First-principles data

| formula | symmetry | method | result |
|---|---|---|---|
| Ni6Be5B | Cmmm | DFT-r2SCAN | ρλ along the worst axis 8.74 ×10⁻¹⁶ Ω m²; transport spin polarization 27 % |
| Zr2PdAu3Al2 | P3m1, #156 | DFT-r2SCAN | ε′(633 nm) 12; ε″(633 nm) 18 |
| PN4H8I | P4/nbm, #125 | r²SCAN+rVV10 | E_form -0.46 eV per atom |
| Sc6In3Ga | P21/m, #11 | DFT-r2SCAN | Sc-3d N(EF) per eV per Sc atom 0.92; In-5s N(EF) per eV per In atom 0.013; In-5p N(EF) per eV per In atom 0.24; Ga-4s N(EF) per eV per Ga atom 0.009; Ga-4p N(EF) per eV per Ga atom 0.18 |